DFT results

4H-GaAs in P63mc / r²SCAN / E_form -0.45 eV per atom; vs measured: GaAs (F-43m): formation enthalpy -71 kJ/mol (298 K)
Hf5Nb13Sn8C12 in P2/m, no spin / r²SCAN / mean atomic volume 15.2 Å³/atom
monoclinic CrTiC2 in P21/m, no. 11 / r²SCAN / mean atomic volume 9.4 Å³/atom
Ti2Nb3N6 in P63/mcm / r²SCAN / magnetization M 0.00 Bohr magnetons per atom